DFT results

rutile MgF2 (space group P42/mnm), (001) surface, 13.8 Å film by HSE → surface formation energy 1.0 J m⁻²
Fe2Co4CGe2 (space group I4/mmm, No. 139), (101) surface, slab thickness = 8.3 Å by GGA-PBEsol → surface formation energy 2.1 J m⁻²